Computed values

amorphous Ta₂O₅ surface with 4.7 OH per nm², after Ru(cymene)(chd) adsorption via H transfer from O-H* to chd, giving O-Ru(cymene)(chd·H)*, reaction Ru(cymene)(chd·H)* + H2 → RuH(cymene)* + chd·H2, 1.27 nm² cell / r2SCAN+rVV10 (remark: not checked against measurements; one patch of a glass that a learned potential made; other bonds change too; the slab has a lower form) / reaction energy from the separated reactants to the adsorbed products 0.38 eV / reaction energy to the fully separated products, referenced to the separated reactants 0.54 eV / reaction energy for desorption of the gaseous product 0.17 eV
(001)-oriented monoclinic HfO₂ with an aminated surface of 3.8 NH₂ bridges and 3.8 OH bridges per nm², reaction N-H* + HfCl4 → N-HfCl3* + HCl at a full inhibitor layer of butanethiol (bound by BuSH + NH2* → C4H9S* + NH3; 3.8 per nm²), less one molecule per cell,, 1.06 nm² cell / HSE06-D3(BJ)//r2SCAN+rVV10 (remark: not checked against measurements; the slab has a lower form) / reaction energy to the fully separated products, referenced to the separated reactants -0.48 eV